Simulation summary

[DD-RSH-CAM] InAl₇N₈ in Cm, No. 8, palladium in an interstitial position (Pdᵢ), an ordered alloy: minimum Pd–N interatomic distance in charge state +4 = 2.08 Å, minimum Pd–N interatomic distance in charge state +3 = 2.05 Å, minimum Pd–N interatomic distance in charge state +2 = 2.12 Å, minimum Pd–N interatomic distance in charge state +1 = 2.01 Å, minimum Pd–N interatomic distance in charge state 0 = 2.01 Å